amorphous SiO$_2$ with a monoclinic HfO$_2$(001) overlayer, interstitial H (charge +1; 6.7 Å into the amorphous SiO2 from the interface; nearest its centre are H at 0.0 Å, O at 1.0 Å and O at 2.3 Å) in a stack; PBEsol on HSE06 geometries (remark: atoms' shifts narrowly missed their lab check; one small model of the interface); initial-state O 1s binding-energy shift caused by the defect (one atom 2.9 Å from the defect's centre) 1.23 eV; initial-state Si 2p binding-energy shift caused by the defect (one atom 3.0 Å from the defect's centre) 0.96 eV; initial-state O 1s binding-energy shift caused by the defect (one atom 3.2 Å from the defect's centre, the lower in value of 2 sorts there) 0.64 eV; initial-state O 1s binding-energy shift caused by the defect (one atom 3.2 Å from the defect's centre, the higher in value of 2 sorts there) 0.72 eV; initial-state Si 2p binding-energy shift caused by the defect (mean over 2 atoms 3.5 Å from the defect's centre) 0.77 eV; initial-state O 1s binding-energy shift caused by the defect (mean over 2 atoms 3.5 Å from the defect's centre) 1.34 eV
SiO2 on 4H-SiC(11-20), O vacancy (charge 0; 0.6 Å into the amorphous SiO2 from the interface; nearest its centre are C at 1.3 Å, Si at 1.4 Å and O at 2.3 Å) in a stack; PBEsol on HSE06 geometries (remark: atoms' shifts narrowly missed their lab check; one small model of the interface); initial-state O 1s binding-energy shift caused by the defect (one atom 2.6 Å from the defect's centre, the higher in value of 2 sorts there) 0.15 eV; initial-state Si 2p binding-energy shift caused by the defect (one atom 2.6 Å from the defect's centre) 0.20 eV; initial-state C 1s binding-energy shift caused by the defect (one atom 2.8 Å from the defect's centre) -0.11 eV; initial-state O 1s binding-energy shift caused by the defect (one atom 2.9 Å from the defect's centre) 0.02 eV; initial-state Si 2p binding-energy shift caused by the defect (one atom 2.9 Å from the defect's centre) 0.08 eV; initial-state Si 2p binding-energy shift caused by the defect (one atom 3.4 Å from the defect's centre) -0.01 eV
a-SiO$_2$ on a-InGaZnO$_4$, O vacancy with added H (charge +3; 1.2 Å into the amorphous InGaZnO4 from the interface; nearest its centre are H at 0.0 Å, O at 1.0 Å and O at 1.8 Å) in a stack; PBEsol on HSE06 geometries (remark: atoms' shifts narrowly missed their lab check; one small model of the interface; includes a wider rearrangement of the stack; atoms move off their sites; the passivant doesn't stay bonded at the defect); initial-state O 1s binding-energy shift caused by the defect (one atom 2.8 Å from the defect's centre, the higher in value of 2 sorts there) 0.95 eV; initial-state Si 2p binding-energy shift caused by the defect (one atom 2.9 Å from the defect's centre) 0.98 eV; initial-state In 3d binding-energy shift caused by the defect (one atom 2.9 Å from the defect's centre) 0.49 eV; initial-state In 3d binding-energy shift caused by the defect (one atom 3.1 Å from the defect's centre) 1.48 eV; initial-state O 1s binding-energy shift caused by the defect (one atom 3.2 Å from the defect's centre) 0.60 eV; initial-state Zn 2p binding-energy shift caused by the defect (one atom 3.3 Å from the defect's centre) 0.52 eV
Si4O5N2 on Si(001), interstitial H (charge +1; 4.9 Å into the amorphous Si4O5N2 from the interface; nearest its centre are H at 0.0 Å, N at 1.0 Å and O at 2.0 Å) in a stack; PBEsol on HSE06 geometries (remark: atoms' shifts narrowly missed their lab check; one small model of the interface); initial-state O 1s binding-energy shift caused by the defect (one atom 2.6 Å from the defect's centre) 0.94 eV; initial-state O 1s binding-energy shift caused by the defect (one atom 3.1 Å from the defect's centre) 0.87 eV; initial-state Si 2p binding-energy shift caused by the defect (one atom 3.1 Å from the defect's centre) 0.68 eV; initial-state O 1s binding-energy shift caused by the defect (one atom 3.2 Å from the defect's centre, the lower in value of 2 sorts there) 0.92 eV; initial-state O 1s binding-energy shift caused by the defect (one atom 3.2 Å from the defect's centre, the higher in value of 2 sorts there) 0.98 eV; initial-state Si 2p binding-energy shift caused by the defect (one atom 3.3 Å from the defect's centre) 0.57 eV
atomistic model 3 of SiO$_2$ on the (001) surface of silicon, O dangling bond (backed by one Si) (charge -1; 5.5 Å into the amorphous SiO2 from the interface; nearest its centre are O at 0.0 Å, Si at 1.5 Å and O at 2.7 Å) in a stack; PBEsol on HSE06 geometries (remark: atoms' shifts narrowly missed their lab check; one small model of the interface); initial-state O 1s binding-energy shift caused by the defect (one atom 3.1 Å from the defect's centre, the lower in value of 2 sorts there) -1.04 eV; initial-state O 1s binding-energy shift caused by the defect (one atom 3.1 Å from the defect's centre, the higher in value of 2 sorts there) -0.86 eV; initial-state Si 2p binding-energy shift caused by the defect (one atom 3.4 Å from the defect's centre) -1.03 eV; initial-state Si 2p binding-energy shift caused by the defect (one atom 3.5 Å from the defect's centre, the lower in value of 2 sorts there) -0.98 eV; initial-state Si 2p binding-energy shift caused by the defect (one atom 3.5 Å from the defect's centre, the higher in value of 2 sorts there) -0.83 eV; initial-state O 1s binding-energy shift caused by the defect (one atom 3.6 Å from the defect's centre) -0.76 eV
a-Al$_2$O$_3$ on a-In$_3$GaZn$_2$O$_8$, O vacancy with added 2 H (charge +2; 2.0 Å into the amorphous In3GaZn2O8 from the interface; nearest its centre are H at 1.2 Å, O at 1.2 Å and H at 1.3 Å) in a stack; PBEsol on HSE06 geometries (remark: atoms' shifts narrowly missed their lab check; one small model of the interface; includes a wider rearrangement of the stack; the passivant doesn't stay bonded at the defect); initial-state O 1s binding-energy shift caused by the defect (one atom 3.6 Å from the defect's centre) 0.26 eV; initial-state Al 2p binding-energy shift caused by the defect (one atom 3.6 Å from the defect's centre) 0.32 eV; initial-state Zn 2p binding-energy shift caused by the defect (one atom 3.7 Å from the defect's centre) 0.60 eV; initial-state Zn 2p binding-energy shift caused by the defect (one atom 3.9 Å from the defect's centre) 0.36 eV; initial-state O 1s binding-energy shift caused by the defect (one atom 4.0 Å from the defect's centre, the lower in value of 2 sorts there) 0.41 eV; initial-state O 1s binding-energy shift caused by the defect (one atom 4.0 Å from the defect's centre, the higher in value of 2 sorts there) 1.02 eV
a-Al$_2$O$_3$ on a-InGa$_3$Zn$_2$O$_8$, O vacancy with added Cl (charge +1; 0.8 Å into the amorphous InGa3Zn2O8 from the interface; nearest its centre are Cl at 0.0 Å, Zn at 2.4 Å and Al at 2.5 Å) in a stack; PBEsol on HSE06 geometries (remark: atoms' shifts narrowly missed their lab check; one small model of the interface); initial-state O 1s binding-energy shift caused by the defect (one atom 3.3 Å from the defect's centre) 0.37 eV; initial-state Al 2p binding-energy shift caused by the defect (one atom 3.3 Å from the defect's centre) 0.26 eV; initial-state O 1s binding-energy shift caused by the defect (one atom 3.4 Å from the defect's centre) 0.30 eV; initial-state O 1s binding-energy shift caused by the defect (one atom 3.5 Å from the defect's centre) 0.28 eV
film of SiO$_2$ on (001) Si$_{0.75}$Ge$_{0.25}$ fully strained to Si, Si dangling bond (backed by two Si and one O) (charge 0; spin moment 1 μB; 0.8 Å into the Si0.75Ge0.25 from the interface; nearest its centre are Si at 0.0 Å, O at 1.6 Å and Si at 2.3 Å) in a stack; PBEsol on HSE06 geometries (remark: atoms' shifts narrowly missed their lab check; one small model of the interface; the alloy is an ordered stand-in); initial-state O 1s binding-energy shift caused by the defect (one atom 4.0 Å from the defect's centre) 0.09 eV